LC-ωPBE-D3(BJ)/SMD//B3LYP-D4 with no outer waters and a literature proton hydration energy run on loss of H⁺ from [Te(HPO₄)(OH)₅]⁻ to give [Te(PO₄)(OH)₅]²⁻ in aqueous solution, ligand, in any protonation state: phosphate (remark: the same calculation in ωB97M-V/SMD missed its lab check; the method's mean absolute error on like measurements is 4.1 log units) finished: acid dissociation exponent at 25 °C = 8.9
r2SCAN+rVV10 run on hydroxylated α-Al₂O₃(0001) surface with 15.3 bridging OH groups per nm², C atom (in CH3In; bonded to 3 H and In) of the adsorbed product of the step O-H* + O-InMe2* → (O)2InMe* + CH4 (earlier: InMe3 binds at O-H and loses Me as CH4), coverage 0.73 per nm² (remark: the product may have lower forms) finished: C-H bond distance = 1.09 Å, C-In bond distance = 2.14 Å, z − z(top heavy atom of the adsorbate-free surface) = 3.2 Å
HSE06 run on beta-Ga2O3 in C2/m, Fe on Ga's site next to Li on Ga's site, charge -1, spin 2, on the Ga site with 4 O at a mean 1.84 Å and the Ga site with 6 O at a mean 2.00 Å, about C1 symmetry, nucleus: O with 3 Ga at 1.86 to 2.07 Å and 1 Fe at 2.12 Å, 2.12 Å from the atom with the most spin finished: principal component of A(¹⁷O) with the smallest absolute value = -6.80 MHz, ¹⁷O principal hyperfine coupling constant (middle by magnitude) = -7.62 MHz, ¹⁷O principal hyperfine coupling constant (largest in magnitude) = -15.1 MHz, core-polarization contribution to the ¹⁷O isotropic hyperfine coupling constant = 1.57 MHz
PBEsol on HSE06 geometries run on ordered Hf₀.₅Zr₀.₅O₂ in Pc, #7, titanium-aluminum pair (Ti_Hf–Al_Zr), polar orthorhombic phase, Hf and Zr in alternate (001) planes, charge 0, spin 1/2, about C1 symmetry, nucleus: Al with 6 O at 1.92 to 1.98 Å, part of the defect, 1.97 Å from the atom with the most spin (remark: a lower, rearranged state exists) finished: quadrupole coupling constant CQ(²⁷Al) = 3.09 MHz, atomic spin population (Voronoi partitioning) = -0.006 electrons
r2SCAN run on O interstitial in an amorphous In-Zn mixed oxide (In:Zn = 1:1 by moles of metal), at a site where it rests at charge 0 as a peroxide ion, with O bonded to In at 2.19 Å, In at 2.23 Å, In at 2.30 Å, and O bonded to Zn at 1.99 Å, In at 2.27 Å, Fermi level at the conduction band minimum, against ½O2 (remark: a learned potential made the glass; not checked against measurements, and a related check on crystals missed; one site in one model; includes a lasting rearrangement of the glass) finished: E_form, charge state -2 = -0.36 eV
HSE06 run on 4H-SiC in P6₃mc, #186, vacancy-sulfur pair (Vac_Si–S_C), 4H polytype, charge -1, spin 1/2, on the hexagonal site of C and the quasi-cubic site of Si, about C1 symmetry, nucleus: Si with 4 C at 1.84 to 1.89 Å, 1.84 Å from the atom with the most spin (remark: the isotropic part lacks core polarization) finished: ²⁹Si isotropic hf coupling (Axx + Ayy + Azz)/3 = 33.7 MHz, anisotropic ²⁹Si hyperfine constant b (A∥ = a + 2b) = 0.85 MHz
r2SCAN run on WN in Pm3̄m, #221, iridium in an interstitial position (remark: not checked against measurements; it pushes an atom of W off its site) finished: E_sol(Ir) vs. bulk Ir = 3.02 eV
RPBE//rev-vdW-DF2 run on reaction Ru(CH2CHCHCH2)(PhEt)* → Ru(CH2CHCHCH)(PhEt)* + H* on Ru(0001) precovered with 10.1 H per nm², 1.59 nm² cell, PhEt: ethylbenzene (remark: an adsorbate's ring lies on the surface, and has nearly left its metal; the search may have missed a lower arrangement of the layer) finished: forward activation barrier from the adsorbed reactant = 0.84 eV
PBE0-D3(BJ)//ωB97X-D3(BJ) run on gaseous Te(NHMe)(NEtMe), name: (ethylmethylamido)(methylamido)tellurium (remark: not checked against measurements; the ion is at best metastable) finished: adiabatic ionisation potential (AIP) = 6.89 eV
HISS run on N replacing O near the interface of an amorphous HfO₂ layer on amorphous InGaZn₄O₇, 1.9 Å into the amorphous InGaZn4O7 from interface 2, at a site bonded to 1 Ga + 1 In + 2 Zn (remark: one site in one model; a metastable level in HSE06; a nearby site is lower; a lower state of another sort isn't counted; includes a wider rearrangement of the stack; not converged with the cell's size; the same calculation in HSE06 missed its lab check) finished: Et − Ev (+4/+3), a-InGaZn₄O₇ = 2.39 eV
rev-vdW-DF2 run on SiO₂(101) (α-cristobalite, 4.9 single silanols/nm²), band of the O-H stretch of weakly hydrogen-bonded OH bonded to Si (the lower in wavenumber of 2 such; 3 modes per cell) at the reacting site before the step O-SiMe3* + BCl3 → O-BCl2* + SiMe3Cl (earlier: SiMe3(NMe2) binds at O-H and loses NMe2 as HNMe2), 1.6 nm² cell finished: average bond length for the stretching mode = 0.981 Å
r2SCAN+rVV10 run on dimerized Si₀.₅Ge₀.₅(100)-(2×1) with all dimer atoms singly capped by hydrogen, etch step (*GeH)(*Si)2SiH + HCl(g) → (*Si)2SiHCl + *GeH2 (HCl breaking the Si-Ge dimer bond), at the Si that starts bonded to H at 1.49, Si at 2.35, Si at 2.36 and Ge at 2.46 Å, whose 2.46 Å bond breaks, 1.22 nm² cell (remark: one random arrangement of the alloy) finished: outward surface dipole change per cell from before to after the step, with any gas-phase product removed = -0.11 e Å
ωB97M-V//ωB97X-D3(BJ) run on the gas-phase protolysis TaHF4 + H2 → TaH2F3 + HF (remark: this method missed its lab check on activation energies; the saddle lies below the separated products) finished: enthalpy of activation at 298 K (singlet pathway, from separated reactants) = 157.3 kJ/mol
r2SCAN run on tin substituting for cobalt at the coincidence interface between Si-terminated CoSi₂(111) and β-Si₃N₄(0001), one solute atom per 0.49 nm², matched at 4:1 surface cells, rotated by 0°, Si3N4 strained by -1.2% and -1.2% (remark: not checked against measurements; an idealized interface, with no sites tried inside the Si3N4; depends on the coverage, as the cell is narrow; the fracture surfaces are metastable) finished: substitutional-solute segregation energy to the CoSi₂ fracture surface from bulk CoSi₂ (negative for favorable segregation) = -2.96 eV
HSE06 run on Al4Sb3As in P-43m, Gd on Al's site, an ordered alloy, with the pure elements as reservoirs (remark: the guest's 4f shell is frozen; not checked against measurements) finished: formation energy (EF = Eg/2) = -0.19 eV, favored charge state for the Fermi level at the gap center = 0.00 e, formation energy E_f of the defect with charge 0 for a Fermi level at the top of the valence band = -0.19 eV
LAK on r2SCAN geometries run on cubic ZnS (F-43m) with I on 6.25% of the S sites (1.6×10²¹ cm⁻³), periodic array of neutral dopants, at the undoped r2SCAN lattice, no spin-orbit coupling (remark: the same calculation in HSE06 missed its lab check; the sampled k-points may miss some valleys) finished: optical gap widening in a charged cell of the undoped host with as many extra electrons and a uniform positive background = 1.224 eV, Drude effective mass of the pure host with as many conduction electrons on a homogeneous positive background = 0.520 m0, Drude plasma frequency of the pristine host with the same electron concentration and a uniform compensating background = 2.06 eV
PBEsol run on Ca diffusion in bulk Rh (remark: the same calculation in r2SCAN missed its lab check) finished: relative energy of substitutional Ca, referenced to the most stable Ca state there = 0.00 eV, energy of the Ca_Rh–v_Rh pair above the most favourable Ca configuration there = 1.56 eV
RPBE//r2SCAN+rVV10 run on H adsorbed on clean Nb(110), coverage 9.8 nm⁻², 0.92 nm² cell (remark: r2SCAN+rVV10 missed its lab check on level shifts) finished: electronic work function = 4.22 eV, change in work function from the unmodified surface = -0.16 eV
r2SCAN+rVV10 run on perovskite-type CaTiO₃ co-doped on the Ti sublattice with 1 Zn and 2 Nb per 8 formula units, lowest arrangement found, stress-free, space group P1 (remark: not checked against measurements) finished: average length of the bonds to niobium = 1.975 Å, smallest nearest-neighbor distance around Nb = 1.922 Å, ECN of Nb = 5.9, maximum displacement of niobium atoms from their ideal sites = 0.03 Å, maximum displacement of oxygen atoms from their ideal sites = 0.56 Å
binary-encounter-Bethe (BEB) theory on G0W0 levels//ωB97X-D3(BJ) run on gaseous GeH2Me, name: dihydrido(methyl)germanium (remark: this method missed its lab check) finished: peak total electron-impact ionisation cross-section = 8.02 Å²
r2SCAN+rVV10 run on zinc blende AlN with Ga on 12.5% of the cation sites and Gd on 12.5% of the cation sites, stress-free, one quasi-random Al36Ga6Gd6N48 cell (remark: not checked against measurements) finished: lattice parameter a = 4.496 Å
ωB97M-V/SMD//B3LYP-D4 run on the aqueous cleavage of the Al-P bond of AlCl2(H2O)-PH2 (a cluster model of AlP) by HCl, 3 further explicit waters, etchant at 1 mol/L, its parts already together, a path on which the metal first binds the new group (remark: this method missed its lab check; includes the metal's uptake of water; the metal may hold too few waters) finished: relative Gibbs energy of the pre-reactive complex (25 °C, separated reactants as zero) = 4.9 kJ/mol, free energy ΔG at 25 °C of the first activated complex, for transfer of H, taking the separated reactants as zero = 22.5 kJ/mol, ΔG_rel of the first intermediate vs. separated reactants, bond still intact, metal without any new group except water, 25 °C = -99.3 kJ/mol, G_rel(TS2) at 25 °C (Al–Cl bond making, isolated reactants = 0) = -47.0 kJ/mol, ΔG of the second intermediate vs. separated reactants (bond intact, new ligand other than H2O on the metal, 25 °C) = -80.1 kJ/mol, Gibbs free energy change from the isolated reactants to transition state 3 (aluminum–phosphorus bond scission) at 25 °C = -79.7 kJ/mol
r2SCAN on r2SCAN+rVV10 geometries run on bare (101̄0) facet of hexagonal wurtzite ZnO, W atom (in F4W; bonded to 4 F, and to 2 O of the surface) of the adsorbed product of the step WF5* → WF4* + F* (earlier: WF6 dissociates at its bond to F), coverage 0.75 per nm² (remark: the product may have lower forms; less sure, as electrons probably drifted into a level that the hole pulls down) finished: net Bader charge of the core-ionized tungsten atom, core-hole charge included = 3.01 e, number of electrons gained by the adsorbate on core-hole formation from Bader analysis, which overestimates the charge transfer = 0.85
r2SCAN run on α-quartz GeO₂ in P3₁21, #152, phosphorus-nitrogen pair (P_Ge–N_O), charge 0, C1 symmetry, local vibrational mode: the 5th highest of 7, in a phonon gap finished: proportion of the vibrational mode's kinetic energy carried by an O neighbour 1.58 Å away from the P of the defect (greatest share of 3 such neighbours) = 0.33, kinetic energy distribution (KED) fraction for the P atom in the defect = 0.15, kinetic energy distribution (KED) fraction for the N atom in the defect = 0.13, fraction of the mode's kinetic energy on an O atom 1.58 Å from the defect's P (2nd largest fraction among 3 such atoms) = 0.09, proportion of the vibrational mode's kinetic energy carried by an O neighbour 1.58 Å away from the P of the defect (3rd greatest share of 3 such neighbours) = 0.07, fractional contribution to the mode kinetic energy from a Ge neighbour 1.75 Å away from the N of the defect = 0.04
binary-encounter-Bethe (BEB) theory on G0W0 levels//ωB97X-D3(BJ) run on gaseous C2F5CH=CH2, name: 3,3,4,4,4-pentafluoro-1-butene (remark: not checked against measurements) finished: electron-impact total ionization cross section (TICS) at 100 eV = 13.2 Å², electron-impact total ionization cross section (TICS) at 200 eV = 11.8 Å², electron-impact total ionization cross section (TICS) at 500 eV = 7.64 Å², electron-impact total ionization cross section (TICS) at 1000 eV = 4.83 Å²
G0W0@ωB97X-D3(BJ)//ωB97X-D3(BJ) run on gaseous SiH(NEt2), name: (diethylamido)hydridosilicon finished: negative of the energy of occupied level 1 relative to vacuum, counted from the highest, degenerate levels grouped = 8.5 eV, negative of the energy of occupied level 2 relative to vacuum, counted from the highest, degenerate levels grouped = 9.4 eV, negative of the energy of occupied level 3 relative to vacuum, counted from the highest, degenerate levels grouped = 11.8 eV, negative of the energy of occupied level 4 relative to vacuum, counted from the highest, degenerate levels grouped = 12.6 eV, negative of the energy of occupied level 5 relative to vacuum, counted from the highest, degenerate levels grouped = 12.9 eV, negative of the energy of occupied level 6 relative to vacuum, counted from the highest, degenerate levels grouped = 13.4 eV
r2SCAN run on P substituting Ni at the Σ3 (111)[11̄0] symmetric tilt GB in Fm3̄m fluorite NiSi₂, most stable site, one solute atom per 0.88 nm² finished: closest P-Ni separation at the solute atom = 2.29 Å, closest P-Si separation at the solute atom = 2.38 Å, P solute charge from Bader analysis = -1.00 e, atomic volume of the P solute (Voronoi) = 16.9 Å³
PBEsol on HSE06 geometries run on ferroelectric orthorhombic HfO₂, tantalum-strontium pair (Ta_Hf–Sr_Hf), charge 0, spin 1/2, about C1 symmetry, nucleus: Sr with 8 O at 2.31 to 3.05 Å, part of the defect, 2.32 Å from the atom with the most spin (remark: this charge is never the stable one; the electron may be partly the host's own; the sign means little, as η is near 1) finished: ⁸⁷Sr quadrupolar coupling constant CQ = -37.8 MHz
r2SCAN ΔSCF on r2SCAN+rVV10 geometries run on amorphous InGaZnO4 with 6.9 OH per nm², C atom (bonded to 3 H and In; C-In 2.20 Å) of intact adsorbed (3-dimethylaminopropyl)dimethylindium, coverage 0.86 per nm² (remark: not checked against measurements; one small patch, and a learned potential made the glass; the surface is metastable, as it has a lower form; partly dissociated, with a bond stretched by over 18%; a bond of the surface opens) finished: core-level C 1s binding-energy shift (relative to C bonded to 3 H and In in gaseous InMe2(dmp)) = -0.42 eV, initial-state part of the C 1s shift (relative to C bonded to 3 H and In in gaseous InMe2(dmp)) = 0.58 eV, final-state (screening) part of the C 1s shift (relative to C bonded to 3 H and In in gaseous InMe2(dmp)) = -1.00 eV
r2SCAN+rVV10 on rescaled r2SCAN geometries run on Al in Fm3̄m, #225, bromine diffusing interstitially (remark: not checked against measurements; the small cell strains the interstitial, raising its energy; the small cell strains the saddle, raising its energy; the barrier differs much at the rougher settings that chose the path) finished: classical energy barrier to three-dimensional migration (no ZPE) = 0.37 eV, 3D diffusion barrier with r2SCAN zero-point correction = 0.35 eV
rev-vdW-DF2 run on bare rutile SnO₂(110), ordered monolayer of the thiol C10H5F17S (R-SH → RS* + H*, R = 1H,1H,2H,2H-perfluorodecyl, H* on a surface anion), 2.33 molecules per nm², 1 per cell (remark: sensitive to the slab's thickness) finished: tail gauche bond count = 0 per cell, mean number of adsorbate–substrate bonds = 1 per molecule, bond distance between the adsorbate S and the surface Sn = 2.50 Å
harmonic transition-state theory on optB88-vdW//rev-vdW-DF2 run on elementary step RuH₂(PF₃)₄* ⟶ RuH₂(PF₃)₃* + PF₃* on RuAl(100) (Al termination) precovered with 1.9 CH₃CH(CH₂)CH₃/nm², 1.61 nm² cell (remark: the same calculation in rev-vdW-DF2 missed its lab check on clean surfaces' barriers; an adsorbed state may be short-lived; may be too fast, as any rise to the separated fragments isn't counted; further bonds break past the saddle) finished: log10 of the rate constant of the forward reaction in s⁻¹ at 200 °C = 8.9, log10 of the rate constant of the forward reaction in s⁻¹ at 300 °C = 9.7, log10 of the rate constant of the forward reaction in s⁻¹ at 400 °C = 10.3